DFT results

Crystal & Symmetry & System & Method & Remark & ω_max(Γ) [1/cm] \\
\hline
tetragonal ScAsO₄ (scandium arsenate) & I4̄, tetragonal & at the lattice parameters of AlAsO₄ & PBE & without LO-TO splitting & 860 \\